Calculated properties

With r2SCAN, we obtain for the (20-21)[1-210] symmetric tilt grain boundary in AlB2-type TiB2 a minimum B-B internuclear distance of 1.67 angstrom, a shortest B–Ti interatomic distance of 2.29 angstrom and a minimum Ti-Ti internuclear distance of 2.71 angstrom.

Calculations on Co2B in I4/mcm with rev-vdW-DF2 yield a closest B–B separation of 2.117 angstrom, a minimum B-Co distance of 2.119 angstrom and a closest Co–Co separation of 2.336 angstrom.